Simulation summary

compound & case & method & remark & C 1s core-level shift relative to C bonded to 3 H and N in gas-phase SiH(NMe2)3 [eV] \\
\hline
hydroxyl-terminated α-Al2O3(0001) at a bridging OH coverage of 15.3 nm⁻² & C atom (in C4H13N2Si; bonded to 3 H and N; one of 4 alike) of the adsorbed product of the step O-H* + SiH(NMe2)3 → O-SiH(NMe2)2* + HNMe2, θ = 0.73 nm⁻² & HSE06 ΔSCF on r2SCAN+rVV10 geometries & not checked against measurements; the product may have lower forms & -0.89 \\